DFT results

GGA-PBEsol run on Au (space group Im-3m), (110) surface, 11.5 Å film finished: E_surf = 1.07 J/m2; vs observed: Au (Fm-3m): mean surface energy 1.35 J/m²
Stillinger-Weber (force field) run on Zn5S2Se2Te (space group Imm2) finished: bulk modulus = 82 GPa
GGA-PBE run on TaNb3AsP3 (space group Cm), (0 1 0) surface, 6.7 Å film finished: WF = 4.69 eV
PET-OMat-S (machine-learned potential) run on HfZrO4 (space group P-4m2), neutral Hf vacancy, 24-atom cell, from the pure elements finished: defect formation enthalpy ΔHf = 16.34 eV
PBE+D3(BJ) run on HfSnS2Se2 (space group P2/m), free-standing 2D crystal, 3 layers finished: cleavage energy Ecl = 0.38 J/m2
GGA-PBE run on cadmium palladium oxide CdPdO2 (space group Pmna) finished: lowest optical-branch frequency at the BZ center (negative for an imaginary mode) = -41.56 cm^-1
optB88-vdW run on 2H-stannic sulfide finished: volume = 23.6 Å³/atom
GGA-PBE run on MnP-type vanadium monoarsenide, (0 0 1) surface, 9.4 Å film finished: E_surf = 1.69 J/m2
WC run on simple cubic germanium, (1 1 1) surface, 4.6 Å film (remark: doubtful) finished: electronic density of states near the Fermi level (within about 0.2 eV) = 0.431 states/eV per atom
GGA-PBEsol run on zirconium titanium hafnium sulfide ZrTiHf4S12, free-standing 2D crystal finished: ionization potential (IP) = 6.20 eV
rev-vdW-DF2 run on C54 TiSi2 (space group Fddd), neutral Si-on-Ti antisite, 36-atom cell finished: electronic density of states near the Fermi level (within about 0.4 eV) = 0.402 states/eV per atom
MACE-MPA-0 (machine-learned potential) run on C14 YOs2 finished: volume = 18.2 Å³/atom